Computed values

MS2 run on WTiO4 in Pmn21, -2% biaxial strain in the (001) plane finished: N(E) within ~0.4 eV of EF = 0.368 states/eV per atom
GGA-PBEsol run on TiPtSi2 in Pmmm, No. 47, -2.4% axial strain in the [010] direction finished: N(E) within ~0.4 eV of EF = 0.550 states/eV per atom, elastic strain energy = 0.658 meV/atom, uniaxial normal stress (compression negative) = -0.515 GPa